Calculated properties

Formula  Symmetry  Case  Method  Energy in RPBE above the lower structure in its try's report [meV per atom]
LiLuO2  I41/amd  compare: structure  RPBE against the same structure  4